ordered TiTa₀.₅Nb₀.₅Co₆ [I4/mmm] by RPBE → near-Fermi-level density of states (DOS, window half-width ≈ 0.4 eV) 1.319 states/eV per atom, mixing energy relative to TiTaCo₆ and TiNbCo₆ in the P4/mmm structure 0.105 meV/atom
TaMoN2 [P3] by DFT-PBEsol → near-Fermi-level density of states (DOS, window half-width ≈ 0.4 eV) 0.496 states/eV per atom
cerium [Fm-3m], neutral C interstitial, supercell size: 27 atoms by DFT-PBE → near-Fermi-level density of states (DOS, window half-width ≈ 0.4 eV) 2.457 states/eV per atom
lead tin selenide (PbSnSe₂) [P4/nmm], (100)-oriented surface, 6.5 Å thick by DFT-r2SCAN → E_vac − E_VBM 4.6 eV
rock-salt indium monotelluride(001), 15.7 Å thick by DFT-PBE → electron work function 4.5 eV
cubic STO, neutral O-site vacancy, supercell size: 40 atoms by DFT-PBE → mean outward relaxation of the nearest neighbours around the defect 0.082 Å, largest displacement of a host atom 0.109 Å
TiWNi4 [C2/m], (100) surface, 7.8 Å film by WC (remark: doubtful: it includes the strain energy of another functional's geometry) → specific surface energy 3.2 J m-2
Ag3Al4 [I4/mmm] by DFT (LDA) (remark: doubtful) → near-Fermi-level density of states (DOS, window half-width ≈ 0.4 eV) 0.304 states/eV per atom
tetragonal silver(I,III) oxide, neutral O-site vacancy, supercell of 32 atoms, under silver-rich conditions by DFT-PBEsol → formation energy 1.0 eV
B1 sodium iodide(110), 6.8 Å thick by DFT-r2SCAN → conduction band minimum below the vacuum level 2.0 eV; vs measured: NaI (Fm-3m): electron affinity = 1.5 eV
InSb3Te6 [Cm] by PBE+D3(BJ) → a 19.96 Å, lattice parameter b 4.281 Å, length of lattice vector c 7.348 Å, density 6.649 g/cm^3, average nearest-neighbour interatomic distance 2.999 Å, lattice angle β of the conventional cell 97.67 °
PtAu [R-3m] by DFT-PBEsol → near-Fermi-level density of states (DOS, window half-width ≈ 0.2 eV) 0.578 states/eV per atom, average Fermi velocity 6.578 10⁵ m/s
Bi2InSbS2Te4, Pb substituting for Bi (site 2 of 2) in a sheet, 1 in 4 by DFT-HSE06 (remark: doubtful) → computed maximum bandgap in the neighbourhood of the Fermi energy 1.109 eV, net spin magnetization integrated over the cell 0.500 μ_B, largest local magnetic moment (spin contribution) 0.061 μ_B
W-Mo compound WMo₂ [I4/mmm], (110)-oriented surface, 11.1 Å thick by DFT-PBEsol → average nearest-neighbour interatomic distance 2.649 Å, extent of the slab's atomic coordinates along the surface normal 8.709 Å, shortest interatomic contact 2.621 Å
tantalum phosphide(11-20) [P-6m2], 16.4 Å thick by MACE-MPA-0 (machine-learned potential) → specific surface energy 2.0 J m-2
Sn₂ZrS₃Se₃ [Cm] by r2SCAN+D3(BJ) → computed band-gap energy 0.7 eV
ordered Sr₀.₇₅Ca₀.₂₅Si₂ [C222] by PBE+D3(BJ) (remark: doubtful: it includes the strain energy of another functional's geometry) → heat of formation -0.4 eV/atom
strontium calcium germanide (SrCaGe) [Pnma] by SevenNet-l3i5 (machine-learned potential) → heat of formation -0.6 eV/atom
CaF2-type platinum dialuminide, neutral Pt-site vacancy, supercell size: 48 atoms by DFT-r2SCAN → mean outward relaxation of the nearest neighbours around the defect 0.013 Å, largest displacement of a host atom 0.038 Å
ordered SnS₀.₅Se₁.₅ [P2₁/m], two-dimensional crystal, number of layers: 1 by PBEsol+D3(BJ) (remark: doubtful) → effective mass of electrons 0.32 m0
ordered Ge₀.₂₅Si₀.₇₅O₂ [Immm] by HSE06@PBE → computed Eg^dir 5.869 eV
AlGaO3 [R32], neutral H interstitial, 40-atom cell, from the pure elements by DFT-PBEsol → formation energy 3.2 eV
WSiC2 [P3m1], neutral Si-on-W antisite (site 2 of 2), under -0.5% of biaxial strain in the (0001) plane (on the ordered crystal's own axes), 32-atom cell by DFT-PBEsol → near-Fermi-level density of states (DOS, window half-width ≈ 0.4 eV) 0.283 states/eV per atom
cubic GaMn₃ [Fm-3m] by PET-OMat-S (machine-learned potential) (remark: not the ground state) → average volume per atom 12 A^3/atom